r2SCAN run on non-crystalline InGaZnO4, In atom (bonded to 6 O; 3.94 Å from the defect) at an O vacancy holding one H (charge +1; as H on metal; the missing O was bonded to 1 In, 2 Ga and 1 Zn; nearest metals Zn at 2.0 Å, Ga at 2.2 Å, In at 2.3 Å, Zn at 3.3 Å and Ga at 3.4 Å) (remark: not checked against measurements; a learned potential made the glass; includes a lasting rearrangement of the glass; without the cell's charged background, about 0.2 eV higher per unit of positive charge; with the core hole its sign may differ) finished: initial-state In 1s core-level shift (CLS) from the mean In binding energy in the defect-free film = -0.13 eV, initial-state In 1s core-level binding energy shift relative to the same atom in the defect-free structure = -0.08 eV
r2SCAN run on amorphous In-Zn-O with In:Zn = 2:1, In atom (bonded to 6 O; 3.69 Å from the defect) at an O vacancy (charge +2; the missing O was bonded to 3 In; nearest metals In at 2.2 Å, In at 2.2 Å, In at 2.8 Å, In at 3.3 Å and In at 3.6 Å) (remark: not checked against measurements; a learned potential made the glass; includes a lasting rearrangement of the glass; without the cell's charged background, about 0.2 eV higher per unit of positive charge; with the core hole its sign may differ) finished: initial-state In 1s core-level shift (CLS) from the mean In binding energy in the defect-free film = 0.06 eV, initial-state In 1s core-level binding energy shift relative to the same atom in the defect-free structure = 0.24 eV